First-principles data

CsCl-type RbBr in Pm-3m was studied in GW (G0W0 from PBE), where its calculated min. direct gap equals 6.657 eV. When RbBr (Fm-3m) is measured, the band gap is 7.7 eV (single crystal). Within PBE, wurtzite H4NF is found to have a conduction-band effective mass of 0.63 m_0.